DFT results

When Sc₄AlInSi₄ (P4/m, tetragonal) is calculated with mBEEF, the density of states within about 0.2 eV of the Fermi energy is 0.319 states/eV per atom.

When VSi (P213) is calculated with AM05, the density of states within about 0.2 eV of the Fermi energy is 0.490 states/eV per atom.

We ran DFT-HSE06 on TiCrP (P6̄2m, hexagonal) (biaxial ε_∥ = +0.8%, (0001) plane) and found that its density of states within about 0.2 eV of the Fermi energy is 0.305 states/eV per atom, its ΔE vs. the undeformed cell is 2.444 meV atom⁻¹ and its average in-plane stress (tensile positive) is 3.745 GPa.

We ran LAK on Ru3Ni (Pmm2) (+0.75% biaxial strain in the (001) plane) and found that its density of states within about 0.2 eV of the Fermi energy is 1.044 states/eV per atom, its ⟨v_F⟩ is 3.489 10⁵ m/s, its ΔE vs. the undeformed cell is 2.241 meV atom⁻¹ and its average in-plane stress (tensile positive) is 3.648 GPa.

When Fe₂Au₆Li (C2/m, monoclinic) (at the lattice parameters of Fe₂Au₆Cu) is calculated with r²SCAN+SOC, the density of states within about 0.2 eV of the Fermi energy is 0.540 states/eV per atom, the highest spin moment of any atom is 3.296 Bohr magnetons and the largest orbital moment magnitude on any atom is 0.027 Bohr magnetons.

We ran BLYP on Nb₂C (niobium subcarbide) (P3̄m1, trigonal) (under +2.4% shear between [11̄00] and [112̄0]) and found that its density of states within about 0.2 eV of the Fermi energy is 0.501 states/eV per atom and its ⟨v_F⟩ is 2.819 10⁵ m/s.

When Ni2Se3 (R-3m) is calculated with r²SCAN+rVV10, the density of states within about 0.2 eV of the Fermi energy is 0.421 states/eV per atom.

When Ag₉Li (P4/m, tetragonal) (at the lattice parameters of Ag₉Cu) is calculated with DFT-PBEsol, the density of states within about 0.2 eV of the Fermi energy is 0.262 states/eV per atom.

When LaPdAl (P6̄m2, hexagonal) is calculated with DFT-r2SCAN, the density of states within about 0.2 eV of the Fermi energy is 0.761 states/eV per atom and the ⟨v_F⟩ is 4.651 10⁵ m/s.

We ran r²SCAN+SOC on Mg2RhAl3 (R-3m) and found that its density of states within about 0.2 eV of the Fermi energy is 0.304 states/eV per atom.

When RuFe2AlC (P4/mmm) is calculated with DFT-PBEsol, the density of states within about 0.2 eV of the Fermi energy is 0.931 states/eV per atom, the electron spin polarization in an energy window around E_F is -45.15 %, the isotropic shear modulus μ (Hill approximation) is 111.9 GPa, the aggregate Young's modulus Y (VRH) is 268.3 GPa, the elastic stiffness c11 is 383.6 GPa and the elastic stiffness c12 is 30.59 GPa.

When LaFeO3 (Pnma) is measured, the ordered moment is 4.6 μB (for Fe). When cubic LaFeO3 (Pm-3m) is calculated with DFT-r2SCAN, the density of states within about 0.2 eV of the Fermi energy is 0.300 states/eV per atom, the electron spin polarization in an energy window around E_F is -34.38 % and the highest spin moment of any atom is 3.720 Bohr magnetons.

We ran DFT (LDA) on Cu₆AlSn (P6̄m2, hexagonal) (at the lattice parameters of Cu₆InSn) and found that its density of states within about 0.2 eV of the Fermi energy is 0.321 states/eV per atom.

We ran HISS on Sc₆CSb (R3̄, rhombohedral) (at the lattice parameters of Ti₆CSb) and found that its density of states within about 0.2 eV of the Fermi energy is 0.488 states/eV per atom.

We ran HSE12s on ZrTi₅C₄ (P3m1, trigonal) and found that its density of states within about 0.2 eV of the Fermi energy is 0.224 states/eV per atom.

When SnNbSe₄ (C2/m, monoclinic) is calculated with revTPSS, the density of states within about 0.2 eV of the Fermi energy is 0.456 states/eV per atom.